DFT results

In2GaAsSb2 in P-4m2 / AM05 / formation energy: -0.13 eV/atom
Au2ZnGeS3Te in Cm / HSE06 / formation energy: -0.24 eV/atom